First-principles data

We ran PBEsol on diffusion of the Ge interstitial or interstitialcy along the Σ19 (331)[1-10] symmetric tilt grain boundary in diamond-cubic Si (charge state 0) (remark: not checked against measurements; a filled level lies in the conduction band, so the defect's own charge may not be the cell's) and found that its migration energy along [11-6] is 1.41 eV, its lowest-direction migration energy relative to bulk is -0.45 eV and its migration barrier in the easiest direction minus the bulk's, plus the segregation energy is -1.59 eV.

When Co migration by the interstitial mechanism in TiSi (Pnma) (axes b < c < a) is calculated with r2SCAN (remark: not checked against measurements), the migration energy along [010] is 1.85 eV, the migration energy for three-dimensional diffusion is 2.13 eV and the dissolution energy of Co at the rate-limiting saddle point (reference: bulk cobalt) is 3.59 eV.

We ran RPBE on r2SCAN geometries on diffusion of interstitial iridium in VN (vanadium nitride) (P-6m2) (remark: not checked against measurements; a lower path may be missing) and found that its migration energy along [001] is 0.93 eV, its E_m (3D), upper bound is 1.14 eV and its dissolution energy of Ir at the rate-limiting saddle point (reference: bulk iridium) is 13.50 eV.

We ran RPBE on r2SCAN geometries on vacancy-mediated migration of rhodium in V2N (vanadium nitride) (P-31m) (substituting for V, as a complex with a vacant V site) (remark: not checked against measurements; activation energies built on it missed their lab check) and found that its migration barrier within the (001) plane is 2.61 eV, its E_m (3D), upper bound is 2.69 eV and its maximum saddle-point energy of the dopant-moving jumps, with the lowest dopant–vacancy pair as zero is 1.77 eV.

When interstitial diffusion of O along the (101) twin boundary of MnP-type NiSi is calculated with RPBE (remark: not checked against measurements; some host atoms leave their sites in the lowest form), the migration energy along [010] is 1.33 eV, the migration energy along [-101] is 1.50 eV, the lowest-direction migration energy relative to bulk is 0.82 eV and the migration barrier in the easiest direction minus the bulk's, plus the segregation energy is -0.89 eV.

When vacancy-mediated migration of potassium in MoN (molybdenum nitride) (Pnma) (on the Mo site, paired with a V_Mo, axes b < c < a) is calculated with RPBE on r2SCAN geometries (remark: not checked against measurements; the perfect host can distort, which makes this less sure; a structure wasn't relaxed in its final electronic state; activation energies built on it missed their lab check), the migration energy along [010] is 2.90 eV, the upper-bound migration barrier for diffusion in the (100) plane is 3.18 eV, the E_m (3D), upper bound is 3.57 eV and the maximum saddle-point energy of the dopant-moving jumps, with the lowest dopant–vacancy pair as zero is 0.05 eV.

When vacancy-mediated migration of iridium in MoSi2 (molybdenum silicide) (I4/mmm) (substituting for Mo, as a complex with a vacant Mo site) is calculated with r2SCAN (remark: not checked against measurements; an upper bound; activation energies built on it missed their lab check), the migration barrier within the (001) plane is 6.24 eV, the E_m (3D), upper bound is 9.14 eV and the maximum saddle-point energy of the dopant-moving jumps, with the lowest dopant–vacancy pair as zero is 4.40 eV.

When diffusion of interstitial rhenium in MoC (molybdenum carbide) (P-6m2) is calculated with optB86b-vdW on r2SCAN geometries (remark: not checked against measurements), the migration barrier within the (001) plane is 2.54 eV, the E_m (3D), upper bound is 3.77 eV, the dissolution energy of Re at the rate-limiting saddle point (reference: bulk rhenium) is 11.58 eV, the E_int − E_min, with E_int for the true interstitial and E_min for the lowest-energy form, on a host site is 0.22 eV and the direct interstitial hopping barrier (no intermediate substitutional configuration) is 2.32 eV.

We ran PBEsol on diffusion of the interstitial F along the coincidence interface of Al3Sc(111) with O-terminated α-quartz SiO2(0001) (lattices matched 3:4 by surface cells, in-plane rotation 30°, SiO2 lattice strained to fit by 1.7% and 1.7%) (remark: the same calculation in r2SCAN missed its lab check; an idealized interface; a lower structure may exist) and found that its migration energy along [10-1] is 1.83 eV, its migration energy along [-12-1] is 1.83 eV, its lowest-direction migration energy relative to bulk is 1.32 eV and its migration barrier in the easiest direction minus the bulk's, plus the segregation energy is -1.95 eV.

We ran PBEsol on diffusion of interstitial zinc in anatase (TiO2) (path: the lowest for long-range travel, charge +2) (remark: not checked against measurements) and found that its barrier height for migration is 0.59 eV, its migration volume (positive if pressure raises the barrier) is 2.4 Å3, its slope of migration energy vs. tensile biaxial strain in the (001) plane is 59 meV/%, its (∂E_m/∂ε)_min over orientations, uniaxial stress along [100], tension positive is -49 meV/% and its upper limit over orientations of the slope of hopping barrier versus tensile strain, uniaxial loading along [100] is 98 meV/%.

We ran r2SCAN on diffusion of the pair of substitutional S and a vacancy on Ni sites along the coincidence interface of NiAl(110) with Ru(0001) (matched at 8:15 surface cells, rotated by 30°, Ru strained by -0.2% and -2.2%) (remark: this method missed its lab check; an idealized interface; a path might leave an antisite behind; a lower path may exist) and found that its migration energy along [001] is 3.63 eV.

We ran r2SCAN on diffusion of the pair of substitutional Mo and a vacancy on Al sites along the Σ3 (112)[1-10] symmetric tilt grain boundary in CsCl-type IrAl (remark: not checked against measurements; a path might leave an antisite behind; not relaxed in its magnetic state) and found that its migration energy along [11-1] is 3.83 eV, its lowest-direction migration energy relative to bulk is -0.95 eV and its migration barrier in the easiest direction minus the bulk's, plus the segregation energy is -1.52 eV.

We ran PBEsol on V migration by the interstitial mechanism in rutile GeO2 (P42/mnm) (path: the lowest for long-range travel along one line, charge +3) (remark: not checked against measurements) and found that its barrier height for migration is 0.79 eV and its migration volume (positive if pressure raises the barrier) is 1.3 Å3.

When diffusion of the pair of substitutional S and a vacancy on Sc sites along the Σ5 (310)[001] symmetric tilt grain boundary in L12 Al3Sc is calculated with RPBE (remark: not checked against measurements; a lower path may exist), the migration energy along [001] is 2.12 eV.

When diffusion of interstitial chlorine in cubic BAs (F-43m) (path: the lowest for long-range travel, charge -1) is calculated with PBEsol (remark: not checked against measurements), the barrier height for migration is 1.45 eV, the migration volume (positive if pressure raises the barrier) is -0.9 Å3, the strain derivative of the migration barrier for biaxial strain in the (001) plane (tensile positive), minimum over orientations is -32 meV/%, the biaxial strain sensitivity of the activation energy for migration, (001) plane, tension positive, signed maximum over orientations is 99 meV/%, the (∂E_m/∂ε)_min over orientations, uniaxial stress along [110], tension positive is -35 meV/% and the upper limit over orientations of the slope of hopping barrier versus tensile strain, uniaxial loading along [110] is 132 meV/%.

We ran optB86b-vdW on r2SCAN geometries on vacancy-mediated migration of rhenium in Mo3Si (molybdenum silicide) (Pm-3n) (substituting for Mo, as a complex with a vacant Mo site) (remark: not checked against measurements; activation energies built on it missed their lab check) and found that its migration energy for three-dimensional diffusion is 2.90 eV and its maximum saddle-point energy of the dopant-moving jumps, with the lowest dopant–vacancy pair as zero is 2.86 eV.